Relaxed structures from a DFT study of Ru(acac)3 adsorbed on Al-terminated RuAl(100) precovered with 11.2 H per nm²

They can include metastable forms and reference structures, such as a clean host or a free molecule. Learned potentials proposed many of the starting structures, and made any amorphous part.

A slab (Al72C15H39O6Ru55), relaxed in rev-vdW-DF2 with the first 72 atoms held:
187
Lattice="12.6974 0 0 0 12.6974 0 0 0 30" pbc="T T F"
Al 0 0 6
Al 4.233 0 6
Al 8.465 0 6
Al 2.116 2.116 6
Al 6.349 2.116 6
Al 10.581 2.116 6
Al 0 4.233 6
Al 4.233 4.233 6
Al 8.465 4.233 6
Al 2.116 6.349 6
Al 6.349 6.349 6
Al 10.581 6.349 6
Al 0 8.465 6
Al 4.233 8.465 6
Al 8.465 8.465 6
Al 2.116 10.581 6
Al 6.349 10.581 6
Al 10.581 10.581 6
Ru 2.116 0 7.496
Ru 6.349 0 7.496
Ru 10.581 0 7.496
Ru 0 2.116 7.496
Ru 4.233 2.116 7.496
Ru 8.465 2.116 7.496
Ru 2.116 4.233 7.496
Ru 6.349 4.233 7.496
Ru 10.581 4.233 7.496
Ru 0 6.349 7.496
Ru 4.233 6.349 7.496
Ru 8.465 6.349 7.496
Ru 2.116 8.465 7.496
Ru 6.349 8.465 7.496
Ru 10.581 8.465 7.496
Ru 0 10.581 7.496
Ru 4.233 10.581 7.496
Ru 8.465 10.581 7.496
Al 0 0 8.993
Al 4.233 0 8.993
Al 8.465 0 8.993
Al 2.116 2.116 8.993
Al 6.349 2.116 8.993
Al 10.581 2.116 8.993
Al 0 4.233 8.993
Al 4.233 4.233 8.993
Al 8.465 4.233 8.993
Al 2.116 6.349 8.993
Al 6.349 6.349 8.993
Al 10.581 6.349 8.993
Al 0 8.465 8.993
Al 4.233 8.465 8.993
Al 8.465 8.465 8.993
Al 2.116 10.581 8.993
Al 6.349 10.581 8.993
Al 10.581 10.581 8.993
Ru 2.116 0 10.489
Ru 6.349 0 10.489
Ru 10.581 0 10.489
Ru 0 2.116 10.489
Ru 4.233 2.116 10.489
Ru 8.465 2.116 10.489
Ru 2.116 4.233 10.489
Ru 6.349 4.233 10.489
Ru 10.581 4.233 10.489
Ru 0 6.349 10.489
Ru 4.233 6.349 10.489
Ru 8.465 6.349 10.489
Ru 2.116 8.465 10.489
Ru 6.349 8.465 10.489
Ru 10.581 8.465 10.489
Ru 0 10.581 10.489
Ru 4.233 10.581 10.489
Ru 8.465 10.581 10.489
Al 10.556 2.099 11.937
Al 0.032 4.24 11.929
Al 8.44 4.198 11.939
Al 10.626 6.353 11.92
Al 12.682 8.464 11.93
Al 2.126 10.594 11.938
Al 0.011 12.693 11.926
Al 4.247 0.013 11.994
Al 2.15 2.124 11.979
Al 6.34 2.109 12
Al 4.234 4.236 11.999
Al 2.142 6.314 11.977
Al 6.311 6.354 11.974
Al 4.245 8.46 11.977
Al 8.436 8.524 11.958
Al 6.364 10.597 11.996
Al 10.545 10.568 11.964
Al 8.442 12.691 12.002
Ru 0.014 2.119 13.439
Ru 10.578 4.256 13.438
Ru 8.526 6.376 13.352
Ru 2.093 8.428 13.44
Ru 12.694 6.354 13.482
Ru 10.558 8.427 13.491
Ru 6.332 8.484 13.537
Ru 4.233 10.592 13.53
Ru 12.652 10.573 13.47
Ru 10.564 12.658 13.495
Ru 2.116 0.003 13.566
Ru 6.369 0.002 13.586
Ru 4.221 2.122 13.584
Ru 8.467 2.14 13.59
Ru 2.127 4.241 13.579
Ru 6.358 4.245 13.55
Ru 4.232 6.362 13.597
Ru 8.486 10.554 13.647
Al 12.641 0.007 14.687
Al 10.653 2.117 14.679
Al 12.645 4.24 14.697
Al 12.691 8.45 14.731
Al 2.047 10.49 14.685
Al 8.524 4.365 14.78
Al 6.473 6.38 14.853
Al 10.62 6.352 14.885
Al 8.465 8.35 14.905
Al 10.626 10.48 14.935
Al 4.239 0.002 14.995
Al 8.531 0.009 15.005
Al 2.044 2.123 14.992
Al 6.345 2.126 14.998
Al 4.24 4.253 15.005
Al 2.045 6.398 15.004
Al 4.13 8.482 14.956
Al 6.34 10.578 15.009
H 2.171 4.248 15.245
H 6.36 4.249 15.216
H 6.233 8.514 15.194
H 4.242 10.61 15.196
H 2.148 12.65 15.238
H 6.374 0.006 15.253
H 4.198 2.127 15.251
H 8.434 2.217 15.259
H 4.316 6.362 15.263
H 8.436 10.5 15.312
H 8.571 0.058 16.611
H 1.935 2.106 16.597
H 6.4 2.204 16.601
H 4.301 4.266 16.606
H 2.041 6.346 16.612
O 8.164 7.838 16.64
H 4.019 8.595 16.553
H 6.315 10.553 16.609
H 4.18 12.644 16.594
O 10.312 6.133 16.689
O 10.842 9.996 16.739
C 7.309 6.652 16.783
H 11.212 12.637 16.802
C 9.397 5.152 17.018
H 10.857 3.554 17.104
C 8.042 5.404 17.052
H 7.422 4.589 17.448
H 5.675 7.829 17.589
C 11.613 10.663 17.615
C 9.994 3.942 17.675
Ru 9.955 8.04 17.733
H 9.253 3.14 17.813
C 6.236 6.919 17.84
C 11.358 12.126 17.77
H 5.522 6.081 17.885
H 10.392 12.242 18.29
H 12.151 12.624 18.342
H 1.92 7.78 18.363
C 12.586 10.059 18.377
O 11.746 7.849 18.617
H 10.381 4.252 18.66
C 0.016 8.672 18.696
O 9.294 9.633 18.723
H 6.685 7.058 18.837
H 0.583 10.727 18.89
O 9.357 6.744 19.105
C 1.316 8.141 19.216
H 7.479 11.324 19.502
H 1.896 8.921 19.727
C 8.65 9.569 19.833
H 1.141 7.288 19.884
C 8.828 7.103 20.227
C 8.103 10.89 20.3
H 8.928 11.594 20.488
C 8.452 8.401 20.589
H 7.928 5.207 20.672
C 8.577 5.949 21.162
H 7.507 10.789 21.214
H 9.528 5.448 21.396
H 7.944 8.515 21.546
H 8.106 6.275 22.096

A slab (Al72C15H39O6Ru55), relaxed in rev-vdW-DF2 with the first 72 atoms held:
187
Lattice="12.6974 0 0 0 12.6974 0 0 0 30" pbc="T T F"
Al 0 0 6
Al 4.233 0 6
Al 8.465 0 6
Al 2.116 2.116 6
Al 6.349 2.116 6
Al 10.581 2.116 6
Al 0 4.233 6
Al 4.233 4.233 6
Al 8.465 4.233 6
Al 2.116 6.349 6
Al 6.349 6.349 6
Al 10.581 6.349 6
Al 0 8.465 6
Al 4.233 8.465 6
Al 8.465 8.465 6
Al 2.116 10.581 6
Al 6.349 10.581 6
Al 10.581 10.581 6
Ru 2.116 0 7.496
Ru 6.349 0 7.496
Ru 10.581 0 7.496
Ru 0 2.116 7.496
Ru 4.233 2.116 7.496
Ru 8.465 2.116 7.496
Ru 2.116 4.233 7.496
Ru 6.349 4.233 7.496
Ru 10.581 4.233 7.496
Ru 0 6.349 7.496
Ru 4.233 6.349 7.496
Ru 8.465 6.349 7.496
Ru 2.116 8.465 7.496
Ru 6.349 8.465 7.496
Ru 10.581 8.465 7.496
Ru 0 10.581 7.496
Ru 4.233 10.581 7.496
Ru 8.465 10.581 7.496
Al 0 0 8.993
Al 4.233 0 8.993
Al 8.465 0 8.993
Al 2.116 2.116 8.993
Al 6.349 2.116 8.993
Al 10.581 2.116 8.993
Al 0 4.233 8.993
Al 4.233 4.233 8.993
Al 8.465 4.233 8.993
Al 2.116 6.349 8.993
Al 6.349 6.349 8.993
Al 10.581 6.349 8.993
Al 0 8.465 8.993
Al 4.233 8.465 8.993
Al 8.465 8.465 8.993
Al 2.116 10.581 8.993
Al 6.349 10.581 8.993
Al 10.581 10.581 8.993
Ru 2.116 0 10.489
Ru 6.349 0 10.489
Ru 10.581 0 10.489
Ru 0 2.116 10.489
Ru 4.233 2.116 10.489
Ru 8.465 2.116 10.489
Ru 2.116 4.233 10.489
Ru 6.349 4.233 10.489
Ru 10.581 4.233 10.489
Ru 0 6.349 10.489
Ru 4.233 6.349 10.489
Ru 8.465 6.349 10.489
Ru 2.116 8.465 10.489
Ru 6.349 8.465 10.489
Ru 10.581 8.465 10.489
Ru 0 10.581 10.489
Ru 4.233 10.581 10.489
Ru 8.465 10.581 10.489
Al 10.552 2.097 11.935
Al 8.438 4.195 11.939
Al 0.032 4.252 11.928
Al 10.639 6.356 11.93
Al 12.689 8.444 11.936
Al 2.118 10.592 11.93
Al 6.361 10.596 11.938
Al 0.009 12.69 11.919
Al 4.242 0.019 11.987
Al 2.158 2.124 11.978
Al 6.341 2.122 11.993
Al 4.232 4.235 12.001
Al 2.13 6.321 11.985
Al 6.31 6.343 11.964
Al 4.24 8.454 11.97
Al 8.443 8.523 11.954
Al 10.547 10.572 11.956
Al 8.448 12.693 11.997
Ru 8.511 6.375 13.347
Ru 0.019 2.096 13.415
Ru 10.574 4.247 13.438
Ru 12.65 10.588 13.446
Ru 2.107 8.441 13.457
Ru 10.559 8.442 13.502
Ru 6.339 8.465 13.53
Ru 4.213 10.593 13.515
Ru 10.559 12.657 13.508
Ru 6.37 0.027 13.577
Ru 4.224 2.118 13.595
Ru 8.466 2.137 13.599
Ru 2.125 4.242 13.58
Ru 6.356 4.244 13.555
Ru 12.694 6.338 13.581
Ru 4.249 6.365 13.601
Ru 2.119 12.695 13.582
Ru 8.502 10.551 13.662
Al 12.638 0.005 14.69
Al 10.661 2.115 14.676
Al 12.638 4.153 14.685
Al 0.003 8.51 14.711
Al 2.028 10.492 14.696
Al 6.329 10.585 14.673
Al 8.522 4.359 14.774
Al 6.478 6.37 14.868
Al 10.546 6.353 14.852
Al 8.48 8.335 14.912
Al 4.234 0.009 14.994
Al 8.54 0.018 15.014
Al 2.044 2.124 14.987
Al 6.347 2.142 15.008
Al 4.233 4.247 15.001
Al 2.118 6.414 14.998
Al 4.133 8.485 14.961
Al 10.642 10.491 14.95
H 2.129 4.273 15.25
H 6.354 4.258 15.223
H 6.255 8.552 15.2
H 4.268 10.604 15.191
H 6.375 0.016 15.252
H 4.204 2.124 15.264
H 8.433 2.215 15.27
H 12.688 6.259 15.255
H 4.352 6.361 15.269
H 8.396 10.488 15.336
H 2.147 12.639 15.257
H 8.504 0.021 16.625
H 1.931 2.106 16.594
H 6.399 2.204 16.612
H 4.293 4.271 16.604
H 2.061 6.381 16.605
H 4.144 8.642 16.562
H 4.25 12.579 16.596
O 10.327 6.143 16.668
O 8.159 7.848 16.658
C 7.316 6.646 16.794
O 10.822 10.028 16.762
H 11.138 12.668 16.841
C 9.421 5.16 17.018
H 10.887 3.569 17.088
C 8.066 5.4 17.051
H 7.455 4.581 17.453
H 5.669 7.774 17.649
C 11.593 10.699 17.634
C 10.032 3.956 17.67
Ru 9.975 8.047 17.74
H 9.296 3.152 17.821
C 11.32 12.158 17.802
C 6.271 6.887 17.885
H 5.583 6.029 17.955
H 1.951 7.85 18.34
C 12.578 10.101 18.386
H 10.37 12.257 18.356
H 12.123 12.667 18.351
H 10.429 4.272 18.649
O 11.78 7.871 18.594
C 0.033 8.712 18.685
O 9.343 9.614 18.798
H 6.749 7.041 18.866
H 0.567 10.774 18.902
O 9.422 6.717 19.099
C 1.344 8.198 19.196
H 1.914 8.983 19.711
H 7.783 11.399 19.783
H 1.186 7.338 19.859
C 8.8 9.521 19.958
C 8.959 7.041 20.259
C 8.356 10.839 20.536
H 8.027 5.159 20.695
C 8.633 8.332 20.688
H 9.238 11.446 20.796
C 8.736 5.858 21.165
H 9.683 5.316 21.308
H 7.745 10.707 21.436
H 8.198 8.422 21.683
H 8.345 6.16 22.143

A slab (Al72C15H39O6Ru55), relaxed in rev-vdW-DF2 with the first 72 atoms held:
187
Lattice="12.6974 0 0 0 12.6974 0 0 0 30" pbc="T T F"
Al 0 0 6
Al 4.233 0 6
Al 8.465 0 6
Al 2.116 2.116 6
Al 6.349 2.116 6
Al 10.581 2.116 6
Al 0 4.233 6
Al 4.233 4.233 6
Al 8.465 4.233 6
Al 2.116 6.349 6
Al 6.349 6.349 6
Al 10.581 6.349 6
Al 0 8.465 6
Al 4.233 8.465 6
Al 8.465 8.465 6
Al 2.116 10.581 6
Al 6.349 10.581 6
Al 10.581 10.581 6
Ru 2.116 0 7.496
Ru 6.349 0 7.496
Ru 10.581 0 7.496
Ru 0 2.116 7.496
Ru 4.233 2.116 7.496
Ru 8.465 2.116 7.496
Ru 2.116 4.233 7.496
Ru 6.349 4.233 7.496
Ru 10.581 4.233 7.496
Ru 0 6.349 7.496
Ru 4.233 6.349 7.496
Ru 8.465 6.349 7.496
Ru 2.116 8.465 7.496
Ru 6.349 8.465 7.496
Ru 10.581 8.465 7.496
Ru 0 10.581 7.496
Ru 4.233 10.581 7.496
Ru 8.465 10.581 7.496
Al 0 0 8.993
Al 4.233 0 8.993
Al 8.465 0 8.993
Al 2.116 2.116 8.993
Al 6.349 2.116 8.993
Al 10.581 2.116 8.993
Al 0 4.233 8.993
Al 4.233 4.233 8.993
Al 8.465 4.233 8.993
Al 2.116 6.349 8.993
Al 6.349 6.349 8.993
Al 10.581 6.349 8.993
Al 0 8.465 8.993
Al 4.233 8.465 8.993
Al 8.465 8.465 8.993
Al 2.116 10.581 8.993
Al 6.349 10.581 8.993
Al 10.581 10.581 8.993
Ru 2.116 0 10.489
Ru 6.349 0 10.489
Ru 10.581 0 10.489
Ru 0 2.116 10.489
Ru 4.233 2.116 10.489
Ru 8.465 2.116 10.489
Ru 2.116 4.233 10.489
Ru 6.349 4.233 10.489
Ru 10.581 4.233 10.489
Ru 0 6.349 10.489
Ru 4.233 6.349 10.489
Ru 8.465 6.349 10.489
Ru 2.116 8.465 10.489
Ru 6.349 8.465 10.489
Ru 10.581 8.465 10.489
Ru 0 10.581 10.489
Ru 4.233 10.581 10.489
Ru 8.465 10.581 10.489
Al 10.573 2.104 11.931
Al 0.025 4.247 11.933
Al 8.438 4.21 11.934
Al 10.637 6.354 11.932
Al 0.005 8.452 11.942
Al 8.433 8.5 11.938
Al 10.57 10.572 11.947
Al 0.019 12.692 11.923
Al 4.235 0.006 11.986
Al 2.148 2.121 11.983
Al 6.333 2.115 11.99
Al 4.234 4.233 11.996
Al 2.126 6.346 11.993
Al 6.317 6.349 11.97
Al 4.226 8.466 11.987
Al 2.128 10.579 11.988
Al 6.343 10.593 11.992
Al 8.444 12.691 11.953
Ru 12.692 2.097 13.446
Ru 10.56 4.248 13.448
Ru 8.515 6.368 13.364
Ru 2.126 0.003 13.546
Ru 8.482 2.133 13.503
Ru 2.105 8.462 13.547
Ru 6.35 8.481 13.527
Ru 10.514 8.454 13.491
Ru 8.501 10.547 13.531
Ru 12.654 10.591 13.471
Ru 10.58 12.658 13.476
Ru 6.34 0.005 13.551
Ru 4.24 2.121 13.581
Ru 2.123 4.235 13.569
Ru 6.367 4.237 13.56
Ru 12.691 6.345 13.58
Ru 4.253 6.353 13.576
Ru 4.23 10.592 13.553
Al 10.59 2.116 14.706
Al 12.634 4.158 14.688
Al 12.616 8.525 14.692
Al 8.502 12.687 14.714
Al 12.664 12.692 14.709
Al 8.516 4.294 14.804
Al 6.48 6.369 14.862
Al 10.538 6.364 14.856
Al 8.441 8.413 14.931
Al 2.055 2.112 14.98
Al 6.429 2.119 14.989
Al 4.246 4.228 14.996
Al 2.134 6.355 14.994
Al 4.22 8.497 14.962
Al 10.566 10.51 14.957
Al 2.034 10.581 14.962
Al 6.428 10.589 14.984
Al 4.232 12.693 15.006
H 6.287 0.007 15.218
H 4.245 2.116 15.247
H 2.137 4.247 15.239
H 6.326 4.265 15.225
H 4.319 6.369 15.245
H 2.099 8.454 15.216
H 6.258 8.495 15.185
H 4.234 10.599 15.217
H 2.168 12.693 15.214
H 0.009 6.355 15.257
H 4.227 0 16.604
H 1.965 2.104 16.585
H 6.501 2.143 16.6
H 4.291 4.266 16.597
H 2.054 6.366 16.598
O 8.149 7.814 16.646
H 4.161 8.52 16.557
H 2.009 10.582 16.568
H 6.428 10.598 16.591
O 10.35 6.186 16.68
C 7.322 6.605 16.778
O 10.679 10.105 16.774
H 10.874 0.143 16.883
C 8.108 5.377 17.046
H 10.965 3.632 17.127
C 9.472 5.196 17.06
H 7.521 4.549 17.466
C 10.119 4.02 17.723
H 5.701 7.734 17.674
Ru 9.916 8.107 17.738
C 11.243 10.878 17.726
C 10.747 12.284 17.829
H 9.401 3.209 17.911
H 5.571 5.978 17.906
C 6.278 6.823 17.877
H 9.662 12.25 18.031
H 1.962 8.782 18.34
H 11.254 0.135 18.633
O 11.759 8.084 18.559
C 12.216 10.411 18.564
H 10.537 4.367 18.682
C 12.581 9.037 18.739
O 9.103 9.619 18.738
H 6.752 6.923 18.866
O 9.462 6.757 19.115
C 1.265 8.681 19.192
H 0.061 11.146 19.16
H 1.299 7.648 19.555
H 7.038 11.035 19.553
C 8.478 9.487 19.853
H 1.615 9.378 19.967
C 8.923 7.057 20.249
C 7.778 10.736 20.313
H 8.5 11.561 20.41
C 8.421 8.31 20.618
H 8.195 5.096 20.72
C 8.807 5.884 21.186
H 7.269 10.592 21.273
H 9.804 5.457 21.373
H 7.918 8.373 21.581
H 8.354 6.168 22.142

A slab (Al72C15H39O6Ru55), relaxed in rev-vdW-DF2 with the first 72 atoms held:
187
Lattice="12.6974 0 0 0 12.6974 0 0 0 30" pbc="T T F"
Al 0 0 6
Al 4.233 0 6
Al 8.465 0 6
Al 2.116 2.116 6
Al 6.349 2.116 6
Al 10.581 2.116 6
Al 0 4.233 6
Al 4.233 4.233 6
Al 8.465 4.233 6
Al 2.116 6.349 6
Al 6.349 6.349 6
Al 10.581 6.349 6
Al 0 8.465 6
Al 4.233 8.465 6
Al 8.465 8.465 6
Al 2.116 10.581 6
Al 6.349 10.581 6
Al 10.581 10.581 6
Ru 2.116 0 7.496
Ru 6.349 0 7.496
Ru 10.581 0 7.496
Ru 0 2.116 7.496
Ru 4.233 2.116 7.496
Ru 8.465 2.116 7.496
Ru 2.116 4.233 7.496
Ru 6.349 4.233 7.496
Ru 10.581 4.233 7.496
Ru 0 6.349 7.496
Ru 4.233 6.349 7.496
Ru 8.465 6.349 7.496
Ru 2.116 8.465 7.496
Ru 6.349 8.465 7.496
Ru 10.581 8.465 7.496
Ru 0 10.581 7.496
Ru 4.233 10.581 7.496
Ru 8.465 10.581 7.496
Al 0 0 8.993
Al 4.233 0 8.993
Al 8.465 0 8.993
Al 2.116 2.116 8.993
Al 6.349 2.116 8.993
Al 10.581 2.116 8.993
Al 0 4.233 8.993
Al 4.233 4.233 8.993
Al 8.465 4.233 8.993
Al 2.116 6.349 8.993
Al 6.349 6.349 8.993
Al 10.581 6.349 8.993
Al 0 8.465 8.993
Al 4.233 8.465 8.993
Al 8.465 8.465 8.993
Al 2.116 10.581 8.993
Al 6.349 10.581 8.993
Al 10.581 10.581 8.993
Ru 2.116 0 10.489
Ru 6.349 0 10.489
Ru 10.581 0 10.489
Ru 0 2.116 10.489
Ru 4.233 2.116 10.489
Ru 8.465 2.116 10.489
Ru 2.116 4.233 10.489
Ru 6.349 4.233 10.489
Ru 10.581 4.233 10.489
Ru 0 6.349 10.489
Ru 4.233 6.349 10.489
Ru 8.465 6.349 10.489
Ru 2.116 8.465 10.489
Ru 6.349 8.465 10.489
Ru 10.581 8.465 10.489
Ru 0 10.581 10.489
Ru 4.233 10.581 10.489
Ru 8.465 10.581 10.489
Al 4.245 0.011 11.936
Al 10.557 2.099 11.935
Al 0.031 4.248 11.931
Al 8.437 4.195 11.937
Al 10.639 6.354 11.927
Al 12.685 8.444 11.934
Al 2.126 10.591 11.933
Al 0.005 12.693 11.917
Al 2.149 2.125 11.973
Al 6.346 2.115 11.991
Al 4.231 4.249 11.99
Al 2.127 6.316 11.983
Al 6.309 6.356 11.971
Al 4.245 8.451 11.97
Al 8.433 8.529 11.96
Al 6.366 10.593 11.99
Al 10.538 10.57 11.961
Al 8.457 12.692 11.989
Ru 8.511 6.377 13.342
Ru 0.025 2.094 13.433
Ru 10.572 4.247 13.438
Ru 2.101 8.434 13.445
Ru 12.649 10.59 13.445
Ru 10.555 8.44 13.496
Ru 6.328 8.491 13.546
Ru 4.229 10.578 13.531
Ru 10.56 12.659 13.498
Ru 6.399 0.005 13.572
Ru 4.224 2.147 13.573
Ru 8.465 2.139 13.597
Ru 2.124 4.238 13.589
Ru 6.354 4.243 13.556
Ru 12.691 6.336 13.582
Ru 4.244 6.362 13.597
Ru 2.105 12.692 13.598
Ru 8.481 10.557 13.658
Al 4.267 0.012 14.663
Al 12.618 0.002 14.705
Al 10.656 2.115 14.676
Al 12.631 4.156 14.691
Al 12.693 8.509 14.707
Al 2.022 10.469 14.689
Al 8.521 4.361 14.774
Al 6.478 6.381 14.852
Al 10.54 6.356 14.856
Al 8.463 8.353 14.903
Al 10.627 10.489 14.936
Al 8.55 0.011 15.016
Al 2.041 2.13 14.999
Al 6.355 2.136 14.992
Al 4.237 4.262 15.009
Al 2.114 6.417 14.998
Al 4.135 8.481 14.967
Al 6.347 10.575 15.008
H 6.402 0.011 15.247
H 4.203 2.14 15.249
H 6.353 4.253 15.225
H 6.234 8.516 15.206
H 4.215 10.647 15.211
H 8.433 2.213 15.269
H 2.134 4.272 15.259
H 12.681 6.257 15.256
H 4.346 6.365 15.265
H 8.43 10.506 15.325
H 2.233 12.621 15.281
H 8.556 0.061 16.624
H 2.01 2.076 16.611
H 6.347 2.15 16.602
H 4.297 4.269 16.611
H 2.053 6.38 16.605
O 8.167 7.837 16.641
H 4.054 8.597 16.566
H 6.251 10.628 16.611
O 10.321 6.129 16.67
O 10.845 10.014 16.742
C 7.315 6.648 16.781
H 11.175 12.662 16.84
C 9.407 5.151 17.015
C 8.053 5.401 17.05
H 10.866 3.555 17.104
H 7.435 4.587 17.452
H 5.681 7.816 17.601
C 11.601 10.683 17.628
C 10.008 3.947 17.678
Ru 9.967 8.04 17.725
H 9.269 3.146 17.827
C 6.247 6.908 17.846
C 11.323 12.14 17.801
H 5.535 6.068 17.89
H 10.354 12.233 18.319
H 1.955 7.853 18.352
C 12.577 10.084 18.391
H 12.106 12.643 18.383
O 11.768 7.858 18.592
H 10.399 4.266 18.659
C 0.025 8.693 18.688
O 9.299 9.624 18.727
H 6.7 7.043 18.841
H 0.557 10.754 18.922
O 9.386 6.735 19.097
C 1.331 8.172 19.207
H 7.524 11.33 19.513
H 1.166 7.295 19.845
H 1.886 8.946 19.753
C 8.659 9.55 19.837
C 8.85 7.083 20.218
C 8.113 10.867 20.32
C 8.466 8.377 20.587
H 8.941 11.553 20.557
H 7.935 5.193 20.654
C 8.599 5.921 21.145
H 7.485 10.75 21.21
H 9.548 5.407 21.36
H 7.956 8.482 21.544
H 8.142 6.242 22.088

A slab (Al72C15H39O6Ru55), relaxed in rev-vdW-DF2 with the first 72 atoms held:
187
Lattice="12.6974 0 0 0 12.6974 0 0 0 30" pbc="T T F"
Al 0 0 6
Al 4.233 0 6
Al 8.465 0 6
Al 2.116 2.116 6
Al 6.349 2.116 6
Al 10.581 2.116 6
Al 0 4.233 6
Al 4.233 4.233 6
Al 8.465 4.233 6
Al 2.116 6.349 6
Al 6.349 6.349 6
Al 10.581 6.349 6
Al 0 8.465 6
Al 4.233 8.465 6
Al 8.465 8.465 6
Al 2.116 10.581 6
Al 6.349 10.581 6
Al 10.581 10.581 6
Ru 2.116 0 7.496
Ru 6.349 0 7.496
Ru 10.581 0 7.496
Ru 0 2.116 7.496
Ru 4.233 2.116 7.496
Ru 8.465 2.116 7.496
Ru 2.116 4.233 7.496
Ru 6.349 4.233 7.496
Ru 10.581 4.233 7.496
Ru 0 6.349 7.496
Ru 4.233 6.349 7.496
Ru 8.465 6.349 7.496
Ru 2.116 8.465 7.496
Ru 6.349 8.465 7.496
Ru 10.581 8.465 7.496
Ru 0 10.581 7.496
Ru 4.233 10.581 7.496
Ru 8.465 10.581 7.496
Al 0 0 8.993
Al 4.233 0 8.993
Al 8.465 0 8.993
Al 2.116 2.116 8.993
Al 6.349 2.116 8.993
Al 10.581 2.116 8.993
Al 0 4.233 8.993
Al 4.233 4.233 8.993
Al 8.465 4.233 8.993
Al 2.116 6.349 8.993
Al 6.349 6.349 8.993
Al 10.581 6.349 8.993
Al 0 8.465 8.993
Al 4.233 8.465 8.993
Al 8.465 8.465 8.993
Al 2.116 10.581 8.993
Al 6.349 10.581 8.993
Al 10.581 10.581 8.993
Ru 2.116 0 10.489
Ru 6.349 0 10.489
Ru 10.581 0 10.489
Ru 0 2.116 10.489
Ru 4.233 2.116 10.489
Ru 8.465 2.116 10.489
Ru 2.116 4.233 10.489
Ru 6.349 4.233 10.489
Ru 10.581 4.233 10.489
Ru 0 6.349 10.489
Ru 4.233 6.349 10.489
Ru 8.465 6.349 10.489
Ru 2.116 8.465 10.489
Ru 6.349 8.465 10.489
Ru 10.581 8.465 10.489
Ru 0 10.581 10.489
Ru 4.233 10.581 10.489
Ru 8.465 10.581 10.489
Al 12.676 0.009 11.943
Al 2.125 2.102 11.931
Al 4.271 4.204 11.911
Al 12.665 4.236 11.95
Al 10.553 6.321 11.949
Al 2.116 6.362 11.914
Al 12.682 8.488 11.916
Al 10.566 10.604 11.938
Al 8.453 0.007 11.995
Al 6.373 2.104 11.989
Al 10.567 2.127 11.987
Al 8.488 4.232 11.999
Al 6.368 6.358 11.985
Al 4.243 8.495 11.963
Al 8.436 8.46 11.991
Al 2.144 10.566 11.961
Al 6.332 10.577 12.003
Al 4.259 12.678 11.982
Ru 2.123 4.261 13.399
Ru 4.181 6.336 13.416
Ru 0.053 6.403 13.424
Ru 10.601 8.463 13.443
Ru 4.242 2.11 13.533
Ru 0 2.155 13.5
Ru 6.37 4.228 13.53
Ru 2.037 8.432 13.473
Ru 0.033 10.559 13.485
Ru 8.448 10.581 13.55
Ru 2.124 12.668 13.455
Ru 10.582 0.013 13.565
Ru 8.494 2.12 13.585
Ru 10.624 4.24 13.633
Ru 8.45 6.351 13.584
Ru 6.328 8.457 13.599
Ru 4.2 10.562 13.621
Ru 6.332 12.69 13.578
Al 0.072 0.006 14.706
Al 2.072 2.108 14.679
Al 4.194 4.285 14.664
Al 10.661 6.427 14.714
Al 10.638 10.523 14.687
Al 0.135 4.332 14.841
Al 4.094 8.347 14.777
Al 6.24 6.337 14.949
Al 2.053 10.54 14.937
Al 4.155 0.01 14.981
Al 8.456 0 14.995
Al 6.361 2.112 14.984
Al 10.667 2.116 15.024
Al 8.474 4.237 14.995
Al 2.094 6.356 15.022
Al 8.541 8.467 14.97
Al 12.664 8.461 14.953
Al 6.335 10.57 15.013
H 4.282 2.173 15.205
H 6.375 4.211 15.198
H 8.441 10.599 15.217
H 6.315 12.691 15.245
H 10.544 12.66 15.237
H 8.508 2.114 15.251
H 10.618 4.287 15.307
H 8.391 6.343 15.253
H 6.375 8.467 15.265
H 4.238 10.545 15.286
O 1.064 5.237 16.253
O 2.996 7.212 16.495
H 4.124 0.134 16.574
H 10.73 2.091 16.631
H 6.294 2.189 16.582
H 8.484 4.23 16.595
H 6.14 6.28 16.553
H 8.581 8.547 16.571
H 6.302 10.54 16.618
H 8.509 12.638 16.594
O 0.093 8.135 16.74
O 1.845 10.6 16.671
C 1 5.294 17.65
H 1.273 3.174 17.834
C 2.964 6.924 17.78
H 10.609 9.055 17.843
H 12.261 3.673 17.889
C 2.087 10.226 17.929
H 11.637 10.532 17.912
H 7.987 5.631 17.997
C 0.072 8.716 17.999
H 4.17 10.794 18.049
C 0.582 3.949 18.215
O 10.497 6.679 18.174
H 8.014 7.375 18.255
H 4.325 8.507 18.268
C 11.5 9.505 18.301
C 2.025 6.058 18.352
Ru 12.473 6.735 18.406
H 4.979 6.869 18.406
C 4.082 7.486 18.592
C 1.294 9.329 18.563
C 3.229 10.924 18.608
H 3.044 12.009 18.625
C 8.222 6.411 18.741
C 9.668 6.321 19.108
H 0.614 3.939 19.31
H 2.209 5.786 19.394
H 11.343 9.6 19.386
H 7.574 6.275 19.616
H 1.463 9.153 19.628
H 3.363 10.564 19.637
H 3.853 7.48 19.664
O 12.424 6.005 20.24
C 10.039 5.86 20.382
C 11.335 5.706 20.879
H 9.224 5.584 21.049
H 12.146 4.23 22.204
C 11.567 5.164 22.263
H 10.627 4.967 22.789
H 12.168 5.879 22.846
